Ru2RhAl3 [Cmmm]
functional: optB88-vdW
formation energy: -0.8 eV atom⁻¹

monoclinic magnesium hafnium fluoride (MgHfF$_{6}$) [C2/m]
functional: PBEsol
remark: doubtful: two programs disagree under PBEsol
formation energy: -3.7 eV atom⁻¹

Sb2Al2N3P [P3m1]
functional: PBEsol
formation energy: -0.4 eV atom⁻¹

Ti2CdN [Cmcm]
functional: optB88-vdW
formation energy: -1.1 eV atom⁻¹

tetragonal Mg-Pd-In compound Mg$_{4}$Pd$_{3}$In [P4/mmm]
functional: LDA
remark: doubtful: it includes the strain energy of another functional's geometry
formation energy: -0.6 eV atom⁻¹

Sr6AuN [C2/m, monoclinic]
functional: PET-MAD-S 1.6 (machine-learned potential)
formation energy: -0.4 eV atom⁻¹

tetragonal In$_{2}$STe$_{2}$ [I4$_{1}$md]
functional: HSE06
formation energy: -0.5 eV atom⁻¹

In3Ga3Al2P8 [R3m]
functional: PBEsol
formation energy: -0.3 eV atom⁻¹

tetragonal In$_{2}$B$_{2}$AsSb$_{3}$ [P-4m2]
functional: MS1
formation energy: 0.3 eV atom⁻¹

NbWV2Si4 [Pmm2]
functional: PBEsol
formation energy: -0.3 eV atom⁻¹

Au2AgZn [P4/mmm]
functional: r²SCAN-L
formation energy: -0.1 eV atom⁻¹

trigonal CsZnSbCl$_{6}$ [P312]
functional: PBEsol
formation energy: -1.3 eV atom⁻¹

BaSrAsBr [R3m]
functional: HSE06
formation energy: -1.8 eV atom⁻¹

tetragonal tin lead oxide (SnPb$_{3}$O$_{4}$) [I4mm]
functional: PBEsol+D3(BJ)
remark: doubtful: it includes the strain energy of another functional's geometry
formation energy: -1.2 eV atom⁻¹

In3GaAl3Sb7 [R3m]
functional: r2SCAN
formation energy: -0.2 eV atom⁻¹

MgAs3P [Pc]
functional: PBEsol
formation energy: -0.2 eV atom⁻¹

hexagonal NaAlPH [P6$_{3}$mc]
functional: WC
formation energy: -0.5 eV atom⁻¹

monoclinic thallium indium bismuth oxide (TlInBi$_{2}$O$_{8}$) [C2/m]
functional: PBEsol
formation energy: -0.8 eV atom⁻¹

trigonal Mo-Al-Ni compound Mo$_{3}$AlNi$_{2}$ [P3m1]
functional: HSE06
formation energy: 0.2 eV atom⁻¹

Pt2Ag5 [C2/m]
functional: r²SCAN+rVV10
formation energy: 0.0 eV atom⁻¹

monoclinic Zr$_{3}$WSSe$_{7}$ [Pm]
functional: r²SCAN+rVV10
formation energy: -1.2 eV atom⁻¹

MnCoGa [I4mm]
functional: RPA@PBEsol
remark: doubtful: it includes the strain energy of another functional's geometry
formation energy: -0.2 eV atom⁻¹

tetragonal K$_{2}$Cs$_{2}$SSe [P4mm]
functional: r2SCAN
formation energy: -1.1 eV atom⁻¹

rhombohedral In$_{4}$GaAsSb$_{4}$ [R3m]
functional: HSE06
formation energy: -0.2 eV atom⁻¹